Crystal & Case & Theory & Remark & Log10 of the Eyring rate per bond in s⁻¹ (80 °C, 1 mol/L of etchant) \\
\hline
aqueous-phase scission of the gallium–nitrogen bond in Ga(OH)2(H2O)-NH2 (a molecular model for GaN) by the OH⁻ ion & 3 further explicit waters, etchant at 1 mol/L, hydrolysis & r²SCAN-D4/SMD//B3LYP-D4 & this method missed its lab check; the change with temperature is unreliable; the metal has fewer neighbors than in many solids, so may react far more easily than its film; the metal may hold too few waters; ωB97M-V's barriers on metals are below measured ones & 11.6 \\